HfZrO4 (Pc), C on O's site next to W on Hf's site, polar orthorhombic phase, Hf and Zr in alternate (001) planes, charge -1, at a 3-fold site of O, C1 symmetry; RPBE at r2SCAN's lattice; carbon–tungsten bond distance in the defect center 1.814 Å